DFT results

r²SCAN predicts that an O atom (bonded to 4 In; 3.16 Å from the defect) at an O vacancy holding two H (charge 0; as two H on metals; the missing O was bonded to 2 In and 2 Zn; nearest metals In at 2.0 Å, Zn at 2.2 Å, In at 2.3 Å, Zn at 2.5 Å and Zn at 3.5 Å) in low-density a-InGaZnO4 model with ρ = 5.53 g·cm⁻³ (remark: not checked against measurements; a learned potential made the glass; with the core hole its sign may differ) has an O 1s binding energy shift without final-state effects, relative to the O average in the defect-free film of -0.32 eV and a change in the atom's initial-state O 1s binding energy on introducing the defect of 0.11 eV.